Computed values

With r²SCAN+rVV10, we obtain for a neutral S vacancy in MnS2O6F2 (space group P-3) (33-atom cell, from the pure elements) (remark: doubtful) an energy of formation of 10.20 eV. With SevenNet-0 (machine-learned potential), we obtain for the (100) surface of orthorhombic intermetallic Ca2Pd2Cu (space group Fdd2) (9.6 Å thick) a specific surface energy of 0.83 J/m2. Calculations on the neutral V_O defect (3-fold site) in rhombohedral CeC3O6H3 (space group R3m) (supercell of 26 atoms) with HSE06 hybrid DFT yield a total magnetization of the cell of 2 μ_B and a maximum local spin moment of 0.947 μ_B. Calculations on Si substituting for Ge in L12 Ni3Ge (space group Pm-3m) (1 in 8) with DFT-LDA yield a DOS within ~0.4 eV of EF of 0.685 states/eV per atom.